{"formula": "La2Ni4GeSi3", "sg": "P-4m2", "xc": "DFT (r2SCAN)", "bulk modulus B [GPa]": 128}